DFT results

DFT-HSE06 gives interstitial carbon diffusion in alpha-quartz germanium dioxide in P3₁21 (path: the lowest for long-range travel along one line, charge 0) (remark: not checked against measurements) an activation barrier for hopping of 2.83 eV.

RPBE on r2SCAN geometries gives interstitial zinc diffusion in AlN₂Ti in I4₁/amd (ordered alloy) (remark: not checked against measurements) a migration barrier in all three dimensions of 0.65 eV and a transition-state solution energy of Zn, highest saddle, vs. elemental bulk Zn of 9.78 eV.

RPBE gives He migration by the interstitial mechanism in C54 TiSi2 in Fddd (path: the lowest for long-range travel) (remark: not checked against measurements) an activation barrier for hopping of 0.22 eV.

optB86b-vdW on r2SCAN geometries gives W migration by the interstitial mechanism in Mo2C in Pbcn (axes a < c < b) (remark: not checked against measurements; a lower path may be missing) a migration barrier within the (001) plane of 1.05 eV, a migration barrier in all three dimensions of 1.09 eV, a transition-state solution energy of W, highest saddle, vs. elemental bulk W of 6.86 eV and a migration barrier for purely interstitial diffusion, without occupying a host lattice site of 0.80 eV.

DFT-PBEsol gives interstitial titanium diffusion in β-gallium oxide (path: the lowest for long-range travel along one line, charge +4) (remark: not checked against measurements) an activation barrier for hopping of 0.86 eV.

optB86b-vdW on r2SCAN geometries predicts that interstitial manganese diffusion in tantalum disilicide in P6₂22 (remark: not checked against measurements) has a migration energy along [001] of 2.28 eV, a migration barrier in all three dimensions of 2.64 eV and a transition-state solution energy of Mn, highest saddle, vs. elemental bulk Mn of 4.12 eV.

DFT-r2SCAN gives interstitial copper diffusion in theta-alumina (path: the lowest for long-range travel along one line, charge +1) (remark: not checked against measurements) an activation barrier for hopping of 0.07 eV, a migration volume ΔVm = ∂Em/∂P of -0.4 Å^3, a dE_m/dε for in-plane biaxial strain, (001) plane (ε > 0 in tension) of 9 meV/% and a slope of the hopping barrier versus tensile strain for uniaxial loading along [100] of -2 meV/%.

RPBE predicts that surface V_Ti on Ti₅Si₃(101̄0) (Mn₅Si₃ prototype, Si/Ti termination) (ideal bulk truncation, energetically most favorable termination) (remark: the same calculation in r2SCAN missed its lab check on pure metals' adatoms; a lower path may exist; uses lower magnetic states in which it wasn't relaxed) has an energy barrier to migration at right angles to [001] of 2.49 eV and a diffusion activation energy normal to [001], including the defect formation energy, for the stoichiometric crystal at 300 °C of 3.92 eV.

optB86b-vdW on r2SCAN geometries gives silver diffusing by the vacancy mechanism in molybdenum disilicide in I4/mmm (substitutional on the Mo site, paired with V_Mo) (remark: not checked against measurements; an upper bound; activation energies built on it missed their lab check) a migration barrier within the (001) plane of 6.05 eV and an upper limit on the migration energy for diffusion in all three dimensions of 7.14 eV.

RPBE gives the aluminum vacancy in Al₃Ru₂ in I4/mmm (remark: the same calculation in r2SCAN missed its lab check on diffusion in compounds; a lower path may exist; uses lower magnetic states in which it wasn't relaxed) an activation energy for migration along [001] of 1.83 eV and a defect formation energy plus migration barrier along the c axis, stoichiometric crystal at 300 °C of 3.84 eV.

DFT-r2SCAN predicts that diffusion of the Si vacancy along the coincidence interface of tetragonal WSi2(110) with Ti-terminated TiN(111) (matched at 4:9 surface cells, rotated by 0.2°, TiN strained by 1.2% and 0.4%) (remark: this method missed its lab check; an idealized interface) has a migration energy along [1̄11] of 1.79 eV, a migration activation energy in-plane, at right angles to [1̄11] of 1.79 eV, a minimum migration barrier over directions, relative to the bulk value of 1.11 eV and a migration barrier in the easiest direction minus the bulk's, plus the segregation energy of -0.03 eV.

DFT-HSE06 gives interstitial sodium diffusion in 3C-silicon carbide in F4̄3m (path: the lowest for long-range travel, charge +1) (remark: not checked against measurements) an activation barrier for hopping of 1.97 eV, a migration volume ΔVm = ∂Em/∂P of 0.9 Å^3, a dE_m/dε for in-plane biaxial strain, (001) plane (ε > 0 in tension) of -17 meV/%, a lowest (signed) strain coefficient of the migration energy among orientations, under uniaxial tension along [110] of -87 meV/% and a max. dE_m/dε over orientations (uniaxial stress ∥ [110], tensile ε > 0) of 69 meV/%.

optB86b-vdW on r2SCAN geometries gives interstitial copper diffusion in dititanium nitride in P4₂/mnm (remark: not checked against measurements) a migration energy along [001] of 0.32 eV, a migration barrier in all three dimensions of 2.77 eV and a transition-state solution energy of Cu, highest saddle, vs. elemental bulk Cu of 3.46 eV.

DFT-r2SCAN predicts that Cl migration by the vacancy mechanism in cubic Y2O3 in Ia-3 (path: the lowest for long-range travel, on O's site, paired with a vacancy of O, charge +3) (remark: not checked against measurements) has an activation barrier for hopping of 1.81 eV.

DFT-PBEsol gives V_Ni-V_Al divacancy in Al₃Ni₂ in P3̄m1 (remark: the same calculation in r2SCAN missed its lab check on diffusion in compounds; a lower path may exist) a basal-plane migration energy of 1.40 eV, an activation enthalpy of diffusion perpendicular to c, ΔHf + ΔHm, at stoichiometry and 300 °C of 4.50 eV, an Em (⊥ c) from the lowest metastable minimum on the path of 1.10 eV, an activation energy for migration along [001] of 1.45 eV and a defect formation energy plus migration barrier along the c axis, stoichiometric crystal at 300 °C of 4.54 eV.

PBEsol on r2SCAN geometries predicts that Ni migration by the vacancy mechanism in Nb2N in P-31m (on Nb's site, paired with a vacancy of Nb) (remark: not checked against measurements; activation energies built on it missed their lab check) has a migration barrier within the (001) plane of 2.97 eV, an upper limit on the migration energy for diffusion in all three dimensions of 3.06 eV and a highest saddle-point energy for solute jumps, relative to the most stable solute–vacancy pair of 1.59 eV.

RPBE on r2SCAN geometries predicts that Ti migration by the vacancy mechanism in Ir in Fm-3m (on Ir's site, paired with a vacancy of Ir) (remark: not checked against measurements; a lower, disordered structure isn't counted) has a migration barrier in all three dimensions of 2.45 eV, a highest saddle-point energy for solute jumps, relative to the most stable solute–vacancy pair of 1.57 eV and a binding energy of the solute–vacancy pair (positive values mean binding) of -0.10 eV.

DFT-r2SCAN predicts that a copper vacancy in copper in Fm3̄m (remark: this method missed its lab check on diffusion in compounds, but not in pure metals) has an activation barrier for hopping of 0.81 eV and an activation energy of diffusion, formation plus migration of 1.96 eV.

DFT-r2SCAN predicts that silicon diffusing by the vacancy mechanism in ditantalum nitride in P3̄1m (substitutional on the Ta site, paired with V_Ta) (remark: not checked against measurements; activation energies built on it missed their lab check) has a migration barrier in all three dimensions of 3.63 eV and a highest saddle-point energy for solute jumps, relative to the most stable solute–vacancy pair of 3.63 eV.

DFT-PBEsol gives diffusion of the pair of substitutional As and a vacancy on Si sites in bulk diamond-cubic Si (charge 0) (remark: not checked against measurements) a barrier to migration of 0.97 eV.

DFT-r2SCAN gives interstitial manganese diffusion in polar orthorhombic hafnium oxide in Pca2₁ (path: the lowest for long-range travel along one line, charge +3) (remark: depends on the cell's size; not checked against measurements) an activation barrier for hopping of 2.43 eV and a migration volume ΔVm = ∂Em/∂P of 6.8 Å^3.

RPBE on r2SCAN geometries gives Mn migration by the vacancy mechanism in WC in P-6m2 (on W's site, paired with a vacancy of W) (remark: not checked against measurements; activation energies built on it missed their lab check) a migration barrier within the (001) plane of 3.65 eV, an upper limit on the migration energy for diffusion in all three dimensions of 4.03 eV and a highest saddle-point energy for solute jumps, relative to the most stable solute–vacancy pair of 2.72 eV.

DFT-r2SCAN gives magnesium diffusing by the vacancy mechanism in nickel monoaluminide in Pm3̄m (substitutional on the Al site, paired with V_Al) (remark: not checked against measurements; an upper bound; activation energies built on it missed their lab check) a migration barrier in all three dimensions of 2.15 eV and a highest saddle-point energy for solute jumps, relative to the most stable solute–vacancy pair of 1.68 eV.

DFT-PBEsol predicts that V_Pd-V_Si divacancy in palladium silicide in P6̄2m (remark: the same calculation in r2SCAN missed its lab check on diffusion in compounds; a lower path may exist; may depend on the cell's size; the crystal distorts easily, so it may depend on the cell) has a basal-plane migration energy of 0.84 eV, an activation enthalpy of diffusion perpendicular to c, ΔHf + ΔHm, at stoichiometry and 300 °C of 3.54 eV, an Em (⊥ c) from the lowest metastable minimum on the path of 0.84 eV, an activation energy for migration along [001] of 0.58 eV, a defect formation energy plus migration barrier along the c axis, stoichiometric crystal at 300 °C of 3.28 eV and a diffusion barrier along [001] with the lowest metastable state along the pathway as the energy zero of 0.58 eV.

DFT-PBEsol predicts that the homoepitaxial Rh adatom on fcc Rh(110) (larger supercell (160 sites), unreconstructed surface) (remark: the same calculation in r2SCAN missed its lab check) has a migration energy along [1̄10] of 0.58 eV and an energy barrier to migration at right angles to [1̄10] of 0.87 eV.

RPBE on r2SCAN geometries predicts that zinc diffusing by the vacancy mechanism in hafnium nitride in Fm3̄m (substitutional on the Hf site, paired with V_Hf) (remark: not checked against measurements; activation energies built on it missed their lab check) has a migration barrier in all three dimensions of 3.52 eV and a highest saddle-point energy for solute jumps, relative to the most stable solute–vacancy pair of 0.45 eV.

DFT-PBEsol predicts that Al-Ca divacancy in Al4Ca in I4/mmm (remark: the same calculation in r2SCAN missed its lab check on diffusion in compounds; a lower path may exist) has a basal-plane migration energy of 2.02 eV, an activation enthalpy of diffusion perpendicular to c, ΔHf + ΔHm, at stoichiometry and 300 °C of 3.00 eV and an Em (⊥ c) from the lowest metastable minimum on the path of 1.71 eV.

optB86b-vdW on r2SCAN geometries predicts that cobalt diffusing by the vacancy mechanism in zirconium nitride in Fm3̄m (substitutional on the N site, paired with V_N) (remark: not checked against measurements; activation energies built on it missed their lab check) has a migration barrier in all three dimensions of 2.95 eV and a highest saddle-point energy for solute jumps, relative to the most stable solute–vacancy pair of 2.35 eV.

DD-r2SCAN predicts that K migration by the interstitial mechanism in C in Fd-3m (path: the lowest for long-range travel, charge +1) has an activation barrier for hopping of 2.54 eV.

RPBE gives diffusion of the interstitial O in bulk θ-CuAl2 (remark: not checked against measurements) a barrier to migration of 1.07 eV.

DFT-r2SCAN gives Ta migration by the interstitial mechanism in wurtzite AlN in P63mc (path: the lowest for long-range travel within one plane, charge +2) (remark: not checked against measurements) an activation barrier for hopping of 1.58 eV and a migration volume ΔVm = ∂Em/∂P of -0.6 Å^3.

DFT-r2SCAN predicts that Zr vacancy in ZrSi2 in Cmcm (remark: this method missed its lab check on diffusion in compounds; a lower path may exist) has an activation energy for migration along [100] of 5.01 eV, a total activation enthalpy of diffusion along [100], ΔHf + ΔHm, at stoichiometry and 300 °C of 6.11 eV, an activation energy for migration along [001] of 5.15 eV and a defect formation energy plus migration barrier along the c axis, stoichiometric crystal at 300 °C of 6.25 eV.